Within HISS, ordered Cd0.5Hg0.5S [R3m] (at 6 GPa) is found to have a volume of 23.4 Å³/atom.
ordered LaSb0.75As0.25 [Pm-3m] was studied in DFT (PBEsol), where its volume equals 32.3 Å³/atom.
Within DFT (PBEsol), NbCo2B2 [I4/mmm] is found to have a volume of 9.4 Å³/atom.
Au2Cd3 [P-3m1] was studied in MS-B86bl, where its volume equals 21.1 Å³/atom.
Within DFT (r2SCAN), ZnHg2SeTe2 [P3m1] is found to have a volume of 31.2 Å³/atom.
Within DFT (r2SCAN), Sr2ZnO2I2 [C2/m] is found to have a volume of 25.1 Å³/atom.
Within r2SCAN+D3(BJ)-ATM, WTiSn2S8 [C2/m] is found to have a volume of 22.0 Å³/atom.
Within DFT (PBEsol), NaDyS2 [R-3m] (biaxial ε∥ = -2%, (11-20) plane) is found to have a volume of 21.4 Å³/atom.